formula & system & method & remark & ionisation energy minus that of the adsorbate-free film (taken from the bulk valence band edge, mean of both sides) [eV] \\
\hline
a free-standing (010) film of 6 cation layers cut from monoclinic (P21/c) Hf0.5Zr0.5O2 & Hf and Zr in alternate planes, with 1 HCl taken up on each face per 27 Å² cell & one-shot HSE06 on r2SCAN+rVV10 orbitals and geometries & not checked against measurements; sensitive to the arrangement of H & 0.19 \\